Computed values

A freestanding sheet of rhenium ditelluride (ReTe2) (constrained to the WTe2 lattice) was studied in DFT-PBEsol (remark: without LO-TO splitting), where its top zone-centre optical mode equals 193 cm-1.

Measurements on Ga0.5In0.5P (alloy, F-43m) find a band gap of 1.92 eV (298 K, totally disordered alloy, near 1:1 Ga:In). GaInP2 in P3m1 was studied in PW91, where its calculated minimum direct energy gap equals 0.607 eV.

Within rev-vdW-DF2, Mo2STe3 in P3m1 (under biaxial strain of -1% in the (0001) plane) is found to have an a-axis lattice constant of 3.404 angstrom, a unit-cell parameter c of 13.68 angstrom, a D_calc of 7.342 g/cm^3, a mean nearest-neighbour (NN) spacing of 2.626 angstrom, a minimum first-shell distance around Mo of 2.448 angstrom and a longest Mo bond length in the first coordination shell of 2.729 angstrom.

SiGeO4 in I41md (+2% uniaxial strain along [001], other dimensions held) was studied in PET-MAD-S 1.6 (machine-learned potential), where its softest optical mode frequency at q = 0 (negative if unstable) equals 213.2 cm-1.

Al2InLa2Sb in Imm2 was studied in DFT-PBEsol, where its atomic volume equals 26 Å3/atom.

BiCa4SbO in I4mm was studied in MACE-MPA-0 (machine-learned potential), where its bulk elastic modulus equals 44 GPa.

WTiCSi in R3m was studied in PET-OMat-S (machine-learned potential) (remark: without LO-TO splitting), where its top zone-centre optical mode equals 673 cm-1.

Within PBE+D3(BJ), corderoite (Hg3S2Cl2) in I213 (at 4 GPa) (remark: without LO-TO splitting) is found to have a top zone-centre optical mode of 296 cm-1.